Calculated properties

mBEEF predicts that BaInGa₂Ge (space group C2, no. 5) (remark: doubtful: it includes the strain energy of another functional's geometry) has a ΔH_f of -0.40 eV atom⁻¹. HSE06 predicts that Mo₂As₃ (space group C2/m, no. 12) has a ΔH_f of -0.34 eV atom⁻¹. rev-vdW-DF2 gives BaRh₂B₂ (space group I4/mmm, no. 139) (remark: doubtful: it includes the strain energy of another functional's geometry) a ΔH_f of -0.47 eV atom⁻¹. MACE-MPA-0 (machine-learned potential) gives Ca₂TiSiSe₂O₁₂ (space group C2, no. 5) a ΔH_f of -2.14 eV atom⁻¹. MACE-MPA-0 (machine-learned potential) gives BaCo₂Ga₅ (space group Immm, no. 71) a ΔH_f of -0.35 eV atom⁻¹. r²SCAN gives NiAlO₄ (space group Pmmm, no. 47) a ΔH_f of -1.64 eV atom⁻¹. r²SCAN gives TiV3N2 (space group Imma) a ΔH_f of -1.12 eV atom⁻¹. OFR2 predicts that SrS6 (space group C2/c) has a ΔH_f of -0.60 eV atom⁻¹. rMS-RPBEl predicts that Sc₆PtCu₅ (space group Cmmm, no. 65) (remark: doubtful: it includes the strain energy of another functional's geometry) has a ΔH_f of -0.46 eV atom⁻¹. LDA gives KAgCO3 (space group Ibca) (remark: doubtful: it includes the strain energy of another functional's geometry) a ΔH_f of -1.47 eV atom⁻¹. PBEsol gives Ba₂Ir₃O₉ (space group I23, no. 197) a ΔH_f of -1.52 eV atom⁻¹. r2SCAN+SOC gives La5Ga4Al (space group P4/mmm) (remark: doubtful: it includes the strain energy of another functional's geometry) a ΔH_f of -0.58 eV atom⁻¹. r²SCAN predicts that HfTaCN (space group R-3m) has a ΔH_f of -1.23 eV atom⁻¹. MS-PBEl predicts that ZrNbSi (space group Pnma) (remark: doubtful: it includes the strain energy of another functional's geometry) has a ΔH_f of -0.75 eV atom⁻¹. PET-MAD-S 1.6 (machine-learned potential) gives Nb₂WSe₄S₂ (space group Cm, no. 8) (remark: doubtful: it includes the strain energy of another functional's geometry) a ΔH_f of -0.88 eV atom⁻¹. PBEsol predicts that CdZn₂S₃ (space group Cc, no. 9) has a ΔH_f of -0.76 eV atom⁻¹. PET-OMAD-S (machine-learned potential) predicts that Sc6IrSb2 (space group P-62m) has a ΔH_f of -0.84 eV atom⁻¹. SOGGA11 predicts that Ca2BiSbO7 (space group Imma) has a ΔH_f of -1.56 eV atom⁻¹. optB88-vdW predicts that Sr₃Au₂Sn₂ (space group C2/m, no. 12) (remark: doubtful: it includes the strain energy of another functional's geometry) has a ΔH_f of -0.73 eV atom⁻¹. mBEEF predicts that Lu2MoO6 (space group I-42m) (remark: doubtful: it includes the strain energy of another functional's geometry) has a ΔH_f of -3.14 eV atom⁻¹. PBEsol predicts that VFe3Mn2Ge2N2 (space group Fmm2) (remark: doubtful) has a ΔH_f of -0.41 eV atom⁻¹. HSE06 predicts that ZrMoO₄ (space group I4₁/amd, no. 141) has a ΔH_f of -2.66 eV atom⁻¹. r²SCAN predicts that Hf₄Se (space group I4̄2d, no. 122) has a ΔH_f of -0.47 eV atom⁻¹. r²SCAN gives MnNi5 (space group Cmmm) a ΔH_f of -0.13 eV atom⁻¹. PET-OMAD-S (machine-learned potential) gives RhAsP (space group P2₁/c, no. 14) a ΔH_f of -0.66 eV atom⁻¹. r2SCAN+D4 gives pyrite LiO₂ a ΔH_f of -0.88 eV atom⁻¹. SevenNet-l3i5 (machine-learned potential) predicts that Ca₂MgPd₂ (space group Immm, no. 71) has a ΔH_f of -0.67 eV atom⁻¹. OFR2 gives CaRhZn₂ (space group Cmcm, no. 63) (remark: doubtful: it includes the strain energy of another functional's geometry) a ΔH_f of -0.39 eV atom⁻¹. MACE-MPA-0 (machine-learned potential) predicts that Ga3AlSb2As2 (space group Amm2) has a ΔH_f of -0.25 eV atom⁻¹. HSE06 predicts that Fe₅Ag₃PtNi (space group Pmm2, no. 25) (remark: doubtful: it includes the strain energy of another functional's geometry) has a ΔH_f of 0.08 eV atom⁻¹. r2SCAN+D3(BJ) gives a two-dimensional structure of HfSn₃S₅Se₃ (space group Pm, no. 6) (1 layer) a ΔH_f of -0.74 eV atom⁻¹. HSE06 predicts that WNiIrCo (space group Ama2, no. 40) (remark: doubtful) has a ΔH_f of -0.10 eV atom⁻¹.